Computed values

With DFT (PBEsol), we obtain for a neutral missing Mo atom in MoFe<sub>4</sub> [I4/m] (25-atom supercell) (remark: doubtful) a mean radial displacement of the defect's first coordination shell (positive outward) of -0.047 Å and a largest displacement of a host atom of 0.088 Å. Calculations on ZrNbGa [P4/nmm] with WC (remark: doubtful: it includes the strain energy of another functional's geometry) yield a formation enthalpy of -0.5 eV per atom.